* alpha-copper(I) gallium oxide: r2SCAN+rVV10 density 6.36 g/cm³, energy above competing phases -13 meV/atom, cohesive energy 4.77 eV/atom [expt.: density 6.034 g/cm³ (X-ray)]